Task: estimate the DD-PBE0 on HSE06 geometries result for Na on the Hf site (NaHf) in monoclinic HfO$_{2}$ (charge -2, spin 1/2, about C1 symmetry, nucleus: Hf with 7 O at 2.03 to 2.31 Å, 2.04 Å from the atom with the most spin) (remark: this charge is never the stable one).
Answer: net spin on the atom (in its Voronoi cell) -0.015 electrons

Task: estimate the transition-state theory on rev-vdW-DF2//r²SCAN+rVV10 result for the reaction HfCl3* → HfCl2* + Cl* (further dissociation; following HfCl4 → HfCl3* + Cl*; the grafted Hf is bonded to two Ge of the surface) on clean Ge(100)-p(2×2) with buckled dimers (1.28 nm² cell) (remark: not checked against measurements).
Answer: log10 of the rate constant of crossing the barrier in s⁻¹ (100 °C) -7.3, log10 of the rate constant of crossing the barrier in s⁻¹ (200 °C) -3.0, log10 of the rate constant of crossing the barrier in s⁻¹ (300 °C) -0.2 and log10 of the rate constant of crossing the barrier in s⁻¹ (400 °C) 1.8